Simulation summary

[PBEsol] L12 Pd3Pt: bulk modulus = 227 GPa
[MACE-MPA-0 (machine-learned potential)] B2 IrAl(110) [Pm-3m], film 10.5 angstroms in thickness: surface energy = 1.87 J/m2